Calculated properties

[r2SCAN+rVV10] slab model of the orthorhombic Pca21 Hf₀.₅Zr₀.₅O₂ (010) surface (free-standing, 6 cation layers), polar axis c, Hf and Zr in alternate planes, 2×1 cell, bare, doped with 1 Sr for Hf and 1 O vacancy per 53 Å² cell, dopants in the second cation layer (remark: this method missed its lab check; includes a lasting rearrangement of the host with the dopants in the middle; includes a rearrangement of a face with the dopants in the middle): Sr segregation energy relative to the central layer of the film, negative for favorable segregation = 0.124 eV per Sr